Simulation summary

Calculations on Ti3InO (space group Cmcm) with isotropic Eliashberg theory in r²SCAN yield a superconducting temperature by isotropic Eliashberg theory in r2SCAN, with any correction for spin-orbit coupling of 0.0 K.

With r²SCAN, we obtain for Mn2TiS4 (space group Cm) a largest atomic moment of 4.09 μB, a magnetisation of 0.00 T, a size of the spin polarisation at Fermi level of 96 % and a lead of parallel spins over the best other order of -103 meV per magnetic atom.